Computed values

crystal	symmetry	functional	calculated offset of the absorption onset above the band gap [eV]	photon energy at which the direct absorption coefficient reaches 10 μm⁻¹ [eV]	absorption coefficient at 589 nm from direct transitions [per μm]	ideal PCE at 0.5 μm absorber thickness (direct transitions only) [%]
rhombohedral YBiTe₃ (yttrium bismuth telluride)	R3m, rhombohedral	r2SCAN+rVV10 shifted to the HSE06 gap	0.00	1.68	27	32.8